When *Ni(CH₂CHCH₂) → *Ni + *CH₂CHCH₂ on NiSi(111), Ni/Si-terminated is calculated with harmonic transition-state theory on r²SCAN+rVV10//rev-vdW-DF2 (remark: the same calculation in rev-vdW-DF2 missed its lab check on barriers; the saddle has no imaginary mode on a rigid slab), the log10 k_fwd (s⁻¹) at 200 °C is 2.5, the log10 k_fwd (s⁻¹) at 300 °C is 4.3, the log10 k_fwd (s⁻¹) at 400 °C is 5.5 and the log10 k_b (s⁻¹ per site, unit coverages) at 300 °C is -0.9.
We ran ωB97M-V/C-PCM//B3LYP-D4 on aqueous Si–O bond cleavage by H2O, assisted by NH₃, in the low-k organosilicate model cluster Si(CH₃)(OH)₂-OSiH₃ (3 further explicit waters, etchant at 1 mol/L, associative path) (remark: this method missed its lab check) and found that its activation free energy at 25 °C (largest rise from the reactants or any earlier minimum) is 73.0 kJ mol⁻¹ and its log10 k (Eyring, per bond, k in s⁻¹, 25 °C, 1 M etchant) is 0.0.
When N on O's site in amorphous InGaZnO4 of low density (4.75 g/cm³) (at an O site originally bonded to Ga at 1.84 Å, Ga at 2.02 Å, In at 2.25 Å, Zn at 2.35 Å) is calculated with HISS (remark: a learned potential made the glass; not checked against measurements, and a related check on crystals missed; a single hole may be bound too weakly; one site in one model), the transition level ε(+/0) measured down from the CBM is 1.34 eV, the transition level ε(0/-) measured down from the CBM is 1.10 eV, the transition level ε(+/0) measured from the VBM is 2.06 eV and the transition level ε(0/-) measured from the VBM is 2.30 eV.
We ran r²SCAN-D4//ωB97X-D3(BJ) on the gas-phase dissociative electron attachment e⁻ + NH2Cl → NHCl + H⁻ (remark: not checked against measurements) and found that its thermochemical threshold at 0 K is 2.96 eV.
We ran r²SCAN on HSE06 geometries on a pair made of a Sn-for-Zn substitution and the Zn vacancy in wurtzite ZnO (charge +1, spin 1/2, about C1 symmetry, nucleus: O with 4 Zn at 1.96 to 1.99 Å, 3.0 Å from the atom with the most spin) and found that its quadrupolar coupling constant χ of oxygen-17 is -0.68 MHz and its spin density integrated over the atom's Voronoi cell is 0.045 electrons.
When a surface N atom (bonded to 2 H and Si, and to In of the adsorbate; donating an H bond to N; level with the adsorbate-free surface's top heavy atom) beside intact adsorbed InMe3 on β-Si3N4(0001) with 6.0 NH2 and 6.0 NH per nm² (coverage 0.67 per nm²) is calculated with HSE06 ΔSCF on r²SCAN+rVV10 geometries (remark: its lab check passed, but had no case like this), the N 1s binding energy (referenced to the vacuum level of the adsorbate-free surface, calibrated to one measured line) is 402.42 eV and the nitrogen 1s core-electron binding energy shift (ΔCEBE) from the same level in the substrate is 1.98 eV.
When a pair made of a substitutional Al impurity and a substitutional Ga impurity in diamond cubic Si (charge -1, spin 1/2, about C3v symmetry, nucleus: Si with 3 Si at 2.34 to 2.36 Å and 1 Ga at 2.37 Å, 2.37 Å from the atom with the most spin, mean of 3 alike) is calculated with hybrid DFT (HSE06) (remark: the isotropic part lacks core polarization), the ²⁹Si principal hyperfine coupling constant (smallest in magnitude) is -0.88 MHz, the ²⁹Si principal hyperfine coupling constant (intermediate in magnitude) is -1.77 MHz and the largest-magnitude principal component of A(²⁹Si) is -10.1 MHz.
When (CH₃)₃CNH₂* dissociation to (CH₃)₃CNH* and H* on the Mo/N termination of β-Mo₂N(001) is calculated with harmonic transition-state theory on optB88-vdW//rev-vdW-DF2 (remark: the same calculation in rev-vdW-DF2 missed its lab check on barriers), the log10 k_fwd (s⁻¹) at 200 °C is 3.2, the log10 k_fwd (s⁻¹) at 300 °C is 4.9, the log10 k_fwd (s⁻¹) at 400 °C is 6.1, the log10 k_b (s⁻¹ per site, unit coverages) at 300 °C is 2.4 and the log10 of the reactive uptake coefficient per gas-surface collision at T = 300 °C is 0.0.
We ran PBEsol on r²SCAN+rVV10 geometries on a shorted capacitor of wurtzite Al0.67Sc0.33N (0001) between Al(111) electrodes (8 cation planes thick, ordered alloy with zigzag chains of the rarer cation, fcc Al strained to fit the film, abrupt single-domain model, with 2/3 N added for each outermost cation at its top interface, at the bottom electrode) (remark: the same calculation in r2SCAN+rVV10 missed its lab check; an electrode reconstructed; includes any change in the interface's bonding) and found that its ferroelectric modulation of the electron barrier height (polarisation away from minus towards the electrode) is -0.07 eV.
When a slab model of the orthorhombic Pca21 ZrO₂ (011) surface (free-standing, 8 cation layers) (polar axis c, with 2 H2O taken up on each face per 38 Å² cell) is calculated with r²SCAN+rVV10 (remark: not checked against measurements; includes the effect of the field from its faces' net charge; it may have no barrier to the lower form; only metastable), the excess stress per surface in the direction of the 5.27 Å cell edge (positive values tensile) is -1.06 N/m, the excess stress per surface transverse to the 5.27 Å cell edge (positive values tensile) is 0.54 N/m and the unsigned excess shear stress τ per film face along the cell's 5.27 Å side is 0.03 N/m.
When the GaO + Br⁺ + 2e⁻ channel in the electron ionization of gas-phase GaOBr is calculated with B2GP-PLYP-D3(BJ)//ωB97X-D3(BJ) (remark: not checked against measurements), the thermochemical threshold at 0 K is 15.06 eV.
We ran hybrid DFT (HSE06) on V_O–F complex near the a-Al₂O₃/a-InGaZnO₄ interface (1.6 Å into the amorphous InGaZnO4 from interface 2) (remark: one site in one model; includes a wider rearrangement of the stack; a lower structure may be missing; not checked against measurements) and found that its E_bind (> 0 if bound) relative to interstitial F 6.3 Å into amorphous InGaZnO₄, E_F at VBM (a-InGaZnO₄) is -1.36 eV, its E_b(F) referenced to F interstitial 6.3 Å inside a-InGaZnO₄, bound > 0, E_F = midgap of a-InGaZnO₄ is 1.26 eV and its binding energy versus interstitial F 6.3 Å into amorphous InGaZnO₄, positive if bound, n-type limit with E_F at the a-InGaZnO₄ CBM is 1.39 eV.
We ran r²SCAN-D4//ωB97X-D3(BJ) on the reaction Mo(CO)₃(NH₃)(g) → Mo(CO)₂(NH₃)(g) + CO(g) (remark: not checked against measurements; a ground state's spin is unsure) and found that its energy required to break the bond at T = 0 K is 2.88 eV.
We ran LAK with a full core hole on r²SCAN geometries on an O atom (of a hydroxyl; neighbours Zn at 1.92 Å (which has 4 O), Zn at 2.01 Å (4 O), In at 2.45 Å (6 O); H at 0.988 Å; 0.99 Å from the defect) at interstitial H (charge +1; as a hydroxyl; nearest metals Zn at 2.3 Å, Zn at 2.5 Å, Ga at 2.5 Å, In at 2.9 Å and Ga at 3.0 Å) in amorphous In-Ga-Zn oxide (In:Ga:Zn = 1:1:2) (1 eV broadening, energy scale calibrated to ZnO's measured peak) (remark: not checked against measurements; a learned potential made the glass) and found that its O K-edge absorption intensity at the top of peak 1 of 2 (as a cross section) is 1.54 Mb and its O K-edge absorption cross section at the 2nd of 2 peaks is 0.36 Mb.
We ran rev-vdW-DF2 on the band of the O-H stretch of OH bonded to Hf (one mode per cell) at the reacting site before the step O-H* + MoO2Cl2 → O-MoO2Cl* + HCl on hydroxylated m-HfO₂(1̄11) surface (OH coverage: 2.3 nm⁻² terminal, 2.3 nm⁻² bridging) (1.3 nm² cell) and found that its average length of the stretching bonds is 0.972 Å.
When nitrogen incorporated in place of oxygen in an amorphous In-Ga-O network (In-to-Ga ratio of 3 to 1) (mean over 3 sites with 1 In + 2 Ga around the replaced O) is calculated with hybrid DFT (HSE06) (remark: a learned potential made the glass; not checked against measurements, and a related check on crystals missed; a single hole may be bound too weakly), the transition level ε(+/0) measured down from the CBM is 0.08 eV, the transition level ε(0/-) measured down from the CBM is 0.66 eV, the transition level ε(+/0) measured from the VBM is 2.19 eV and the transition level ε(0/-) measured from the VBM is 1.61 eV.
We ran DFT (r2SCAN) on C on O's site next to C on O's site in alpha-Al2O3 [R-3c] (charge -2, C1 symmetry, local vibrational mode: the highest of 2 found about its light atoms, shared by the defect's C and C) (remark: its lab check passed, but had no case like this) and found that its change in harmonic wavenumber when both of the defect's carbon-12 atoms are replaced by carbon-13 is -29.8 1/cm.
When pseudomorphic W on clean TaC(100) is calculated with r²SCAN+rVV10, the equibiaxial mismatch strain ε_xx = ε_yy relative to the film's own bcc (100) (tensile > 0) is -0.4 %.
When gaseous TeCl(SMe)⁺ (doublet, cation of: chloro(methanethiolato)tellurium) is calculated with ωB97X-D3(BJ), the Hirshfeld charge of the tellurium atom is 0.63 e, the Hirshfeld charge of the chlorine atom is 0.05 e, the Hirshfeld charge on the methanethiolato ligand is 0.32 e, the net Hirshfeld spin population at the Te site is 0.58, the net Hirshfeld spin population at the Cl site is 0.08 and the Hirshfeld spin population on the methanethiolato ligand is 0.34.
We ran r²SCAN+rVV10 on a wurtzite Al₀.₇₅Sc₀.₂₅N(0001) capacitor with short-circuited Mo(110) electrodes (8 cation planes thick, ordered alloy with zigzag chains of the rarer cation, bcc Mo strained to fit the film, abrupt single-domain model) (remark: not checked against measurements) and found that its lower principal epitaxial strain of the electrode on the film (tensile positive) is -6.3 % and its first principal strain ε_1 of the electrode lattice-matched to the film (tension positive) is -0.1 %.
When the gas-phase dissociation AlMe2(Me-amd) → AlMe(Me-amd) + CH3 (Me-amd: N,N'-dimethylacetamidinato) is calculated with PBE0-D3(BJ)//ωB97X-D3(BJ) (remark: not checked against measurements), the energy required to break the bond at T = 0 K is 3.50 eV.
We ran r²SCAN+rVV10 on one W atom on free-standing graphene bearing a double vacancy with 4 rim substitutions alternating between N and O (where it lands, in a periodic sheet of 70 atoms) and found that its E_vac − E_F on the atom's side is 4.12 eV.
When an O atom (bonded to 3 Ga; 3.01 Å from the defect) at interstitial H (charge -1; as H on metal; nearest metals In at 1.8 Å, In at 2.6 Å, In at 3.2 Å, In at 3.4 Å and Ga at 3.4 Å) in amorphous phase of In-Ga-Zn-O with 1:2:1 cation stoichiometry is calculated with LAK on r²SCAN geometries (remark: such values missed their lab check; a learned potential made the glass; usually not the lowest form at this charge), the ¹⁷O quadrupolar coupling constant C_Q is 5.59 MHz.
When a 5-layer stack of MoS2 in AbA CaC AbA BcB CaC stacking (sites lettered from the bottom, anions in capitals) is calculated with HSE06 on r²SCAN+rVV10 geometries (remark: not checked against measurements), the energy of the conduction band bottom at K with the top-side vacuum level set to zero is -4.372 eV, the share of the CBM partial charge density in layer 1 from the bottom is 0.00 %, the share of the CBM partial charge density in layer 2 from the bottom is 100 %, the share of the CBM partial charge density in layer 3 from the bottom is 0.00 %, the share of the CBM partial charge density in layer 4 from the bottom is 0.00 % and the share of the CBM partial charge density in layer 5 from the bottom is 0.00 %.
When wurtzite AlN with In on 33.3% of the cation sites ((0001) film at 0% biaxial strain, one quasi-random Al32In16N48 cell, uniform polarization reversal through the layered hexagonal structure) is calculated with DFT (r2SCAN) (remark: the same calculation in r2SCAN+rVV10 missed its lab check; real films switch at far lower fields), the theoretical intrinsic coercivity from the steepest slope of the polarization-reversal path, forward is 41.9 MV/cm and the intrinsic coercive field from max. dE/dP along the path, backward switching is 42.5 MV/cm.
When Al(NMe2)3 adsorbed on bare RuAl(110) (coverage 1.00 per nm², intact) is calculated with vdW-DF2, the d_min(Al_ads-Ru_surf) is 2.75 Å.
We ran r²SCAN+rVV10 on a short-circuited Ag(001)/KNbO₃(001)/Ag(001) capacitor with a tetragonal P4mm film (16 cation planes thick, ending in NbO2 below and KO above, fcc Ag strained to fit the film, abrupt single-domain model, polarized toward the top interface, reached by spontaneous reversal from the opposite polarity, planes counted from the interface that the polarization points away from) (remark: not checked against measurements) and found that its out-of-plane polar displacement of cations relative to anions in cation layer 13 is 0.20 Å, its out-of-plane polar displacement of cations relative to anions in cation layer 14 is 0.15 Å, its out-of-plane polar displacement of cations relative to anions in cation layer 15 is 0.20 Å and its out-of-plane polar displacement of cations relative to anions in cation layer 16 is 0.03 Å.
When the cleavage of the In–P bond by HF in water for the In(OH)₂(H₂O)-PH₂ cluster model of InP (no further explicit waters, etchant at 1 mol/L, a path on which the metal first binds the new group) is calculated with ωB97M-V/SMD//B3LYP-D4 (remark: this method missed its lab check; includes the metal's uptake of water; the metal may hold too few waters), the G_rel of the product complex (25 °C, reference: infinitely separated reactants) is 3.6 kJ mol⁻¹.
We ran r²SCAN-D4//ωB97X-D3(BJ) on electron-impact ion-pair formation from gas-phase TeF₆ giving TeF₅⁺ and F⁻ (remark: not checked against measurements) and found that its thermochemical threshold at 0 K is 11.65 eV.
We ran PBEsol on HSE06 geometries on Cr on Ga's site in β-Ga2O3 [C2/m] (charge 0, spin 3/2, on the Ga site with 6 O at a mean 2.00 Å, about Cs symmetry, nucleus: Ga with 6 O at 1.94 to 2.08 Å, 3.08 Å from the atom with the most spin, mean of 2 alike) (remark: the isotropic part lacks core polarization) and found that its gallium-69 contact hyperfine constant is 27.6 MHz and its axial hyperfine coupling constant b of ⁶⁹Ga (with A∥ = a + 2b) is 0.90 MHz.
When an O atom (bonded to 2 Si at 1.61 to 1.62 Å with an angle of 136°; 5.3 Å into the amorphous SiO2 from the interface) in a stack of model 3 of the SiO₂/Si(001) interface is calculated with r²SCAN ΔSCF on HSE06 geometries (remark: atoms' shifts narrowly missed their lab check; one small model of the interface), the O 1s BE shift (reference: mean peak position inside the amorphous SiO₂ film) is -0.05 eV.
We ran r²SCAN on r²SCAN+rVV10 geometries on a C atom (bonded to H and 2 C; C-C 1.35 to 1.46 Å; the lower in binding energy of 2 such) of gaseous 1-methylcyclopentadiene (MeCpH) (isolated molecule) and found that its ground-state QTAIM charge of C is 0.04 e and its final-state partial charge on C from Bader analysis, including the charge of the core hole is -1.23 e.